Simulation summary

When ordered Ba0.5Sr0.5S2 [C2/m] is calculated with HSE, the theoretical bandgap energy is 2.78 eV. When Ba2NbO6Tl [C2/m] is calculated with r²SCAN, the heat of formation is -2.60 eV/atom.